DFT results

formula; method; Bader net charge Q_ads [e]; adsorption-induced work function change at a coverage of one adsorbate per 1.02 nm² [eV]; highest harmonic vibrational frequency of the adsorbate [1/cm]
CHCHCHCHCH adsorbed on Ru(0001); rev-vdW-DF2; -0.82; -0.85; 3063